We ran r2SCAN meta-GGA on a HoBi(AsO4)2(310) slab (I-4m2) and found that its surface energy σ is 0.73 J/m^2.
We ran Boltzmann equation in the hybrid HSE06, with Zn's mass set to 24.3 on ZnTiNb2O8 (C2/c) (temperature: 300, grain: 20, mass of: Zn, mass: 24.3) and found that its ⟨κl⟩ (300 K, BTE, HSE06, one element assigned a different mass) is 4.02 W/(m·K), its phonon thermal conductivity κph in the best heat-conducting direction at 300 K from HSE06 Boltzmann transport, with the mass of one atomic species altered is 5.05 W/(m·K), its lowest directional κL at 300 K from the HSE06 phonon Boltzmann transport equation with one element's mass modified is 2.77 W/(m·K), its HSE06 BTE anisotropy factor of κ_lat (max/min over directions) at T = 300 K with the mass of one atomic species changed is 1.82, its average κL without isotope scattering at 300 K (HSE06 BTE, one element's mass modified) is 4.03 W/(m·K) and its average phonon linewidth-to-frequency ratio at 300 K from the HSE06 Boltzmann transport equation with the mass of one element altered is 2.88 %.
We ran r2SCAN+rVV10 on the (010) surface of LaMoO4 (P21/c) and found that its surface energy σ is 0.94 J/m^2.
When LiSr3Ti5Ta3O21 (Cmc21) is calculated with r2SCAN meta-GGA, the magnetic moment is 0.00 μB/atom.
When La5In2 (Ibam) is calculated with r2SCAN+rVV10, the computed E_gap is 0.00 eV.
We ran HSE06 hybrid DFT on Hf2(PO4)2(SO4) (Pc) and found that its computed minimum direct band gap is 7.04 eV.
We ran r2SCAN meta-GGA on CaNi2Al (P63/mmc) and found that its electrical resistivity of a square nanowire 8 nm wide at 300 K (r2SCAN, with any SOC correction) is 14.0 micro-ohm cm, its Drude relaxation time at 300 K (r2SCAN, with any spin-orbit correction) is 14.5 fs, its electrical resistivity due to phonon scattering at 77 K in the Ziman approximation, using r2SCAN with any correction for spin-orbit interaction is 1.70 micro-ohm cm, its unscreened plasma frequency (r2SCAN, spin-orbit corrected where applicable) is 5.56 eV, its d ln ρe-ph/dT at T = 300 K (r2SCAN, SOC-corrected where applicable) is 0.364 % per K and its maximum-to-minimum directional resistivity ratio from r2SCAN with any spin-orbit coupling correction is 4.48.
We ran r2SCAN meta-GGA on Ba2SrWO6 (C2/m) and found that its bulk modulus B is 114 GPa.
We ran HSE06 hybrid DFT on NaTaN2 (Cm) (remark: without LO-TO splitting) and found that its highest-frequency Γ mode without LO–TO splitting is 691 cm^-1.
When Ho6BeS5 (C2/m) is calculated with r2SCAN meta-GGA, the heat of formation is -1.91 eV/atom.
We ran r2SCAN meta-GGA on a (20-21)-oriented surface of iron distannide (FeSn2) (P6222) and found that its WF is 4.30 eV.
We ran r2SCAN meta-GGA on stannite copper zinc germanium sulfide (I-42m) and found that its heat of formation is -0.56 eV/atom.
We ran DFT-LDA on Zr4FeN2 (Cmcm) (compare: mixture) and found that its volume V calculated within the local density approximation (LDA) is 14.26 Å3/atom, its energy of formation ΔEf (DFT-LDA) is -1.326 eV/atom and its highest LDA on-site magnetic moment is 0.00 Bohr magnetons.
When SrZn2BeO4 (I-42m) (temperature: 300, grain: 20) is calculated with Boltzmann equation in PBEsol, the average lattice thermal conductivity at 300 K from the Boltzmann transport equation (PBEsol) is 6.65 W/(m·K), the smallest principal value of the PBEsol BTE lattice thermal conductivity tensor at 300 K is 4.68 W/(m·K), the κL,max/κL,min at 300 K from the PBEsol phonon BTE is 1.63, the phonon ⟨Γ/ω⟩ at 300 K (PBEsol, BTE) is 2.05 %, the κC/(κP + κC) at T = 300 K (PBEsol phonon BTE) is 4.99 % and the average lattice thermal conductivity for a grain size of 20 nm at 300 K (BTE, PBEsol) is 3.11 W/(m·K).
When LaSc3Te6 (C2) is calculated with HSE06 hybrid DFT, the computed E_gap is 0.96 eV.
We ran r2SCAN meta-GGA on Nd2Co2Al (Immm) and found that its density ρ is 7.02 g/cc, its decomposition energy (negative if stable) is 76 meV/atom and its DOS at the Fermi level is 0.55 per eV per atom.
When V4AlGeC2 (P-6m2) is calculated with Meep, on r2SCAN, the image contrast of the mask's dense lines is 91.9 % and the two-pitch best-focus delta of the mask is 7.2 nm.
When BeB2C2 (Pmmn) is calculated with r2SCAN meta-GGA, the CB to CB+1 separation ΔE at the CBM k-point is 2.26 eV, the minimum energy spacing between the highest and second-highest valence bands near the band edge is 0.00 eV, the lowest hole effective mass in any crystal direction is 0.46 m0, the hole effective mass in the heaviest direction is 44.82 m0, the absolute VBM offset between spin channels is 0.00 eV and the energy separation between the highest and second-highest valence bands at the VBM k-point is 0.03 eV.
We ran r2SCAN+D4 on GaAl2Te3 (C2/m) and found that its magnetic moment is 0.00 μB/atom.
When Bi2In2Te5 (P-3m1) is calculated with r2SCAN+rVV10, the heat of formation is -0.31 eV/atom.
When ordered Sr0.5Ca0.5O (P4/mmm) is calculated with r2SCAN0, of the electrons alone, at long wavelengths, the linear birefringence is 0.001 and the refractive index (RI) is 1.796.
We ran r2SCAN+rVV10 on LaGaBiSb (C2221) and found that its elastic shear modulus is 37 GPa and its E is 92 GPa.
When Mg2Cd3SeS4 (I-4m2) is calculated with Boltzmann equation in r2SCAN, the κph anisotropy ratio (max/min, 300 K, r2SCAN-BTE) is 1.65, the smallest eigenvalue of the κL tensor at 300 K (r2SCAN-BTE) is 5.21 W/(m·K), the mean relative phonon linewidth at 300 K (r2SCAN) is 1.0 % and the direction-averaged lattice contribution to the thermal conductivity at 300 K from Boltzmann transport theory at the r2SCAN level is 7.47 W/(m·K).
When CuMgV2O7 (Cc) is calculated with r2SCAN+U, the average volume per atom is 13.4 Å3/atom.
We ran r2SCAN meta-GGA on Ra8Ga8O19 (C2/m) and found that its average volume per atom is 16.6 Å3/atom.
We ran r2SCAN meta-GGA on YCo2In (Pmma) and found that its heat of formation is -0.29 eV/atom.
We ran r2SCAN+rVV10 on ordered InAs0.75P0.25 (P-43m) and found that its density ρ is 5.41 g/cc, its decomposition energy (negative if stable) is 3 meV/atom and its cohesive energy is 3.27 eV/atom.
When Hf2Al4C5 (R-3m) is calculated with r2SCAN meta-GGA, the density ρ is 6.71 g/cc, the decomposition energy (negative if stable) is 19 meV/atom, the cohesive energy is 6.45 eV/atom and the DOS at the Fermi level is 0.16 per eV per atom.
We ran HSE06 hybrid DFT on CdP4 (P21/c) and found that its magnetic moment is 0.00 μB/atom.
When a MgCu2-type ZrZn2(111) slab is calculated with r2SCAN meta-GGA, the surface energy σ is 1.69 J/m^2.
When TmTa2N4 (Cmcm) is calculated with r2SCAN meta-GGA, the bulk modulus B is 276 GPa.
When wurtzite-stannite copper cadmium germanium sulfide (Pmn21) is calculated with HSE06 hybrid DFT, the lattice thermal conductivity (LTC) along the highest-LTC direction, HSE06-BTE, 300 K is 5.07 W/(m·K) and the ΔκL/κL from natural to isotopically pure composition (HSE06, 300 K) is 1.01 %.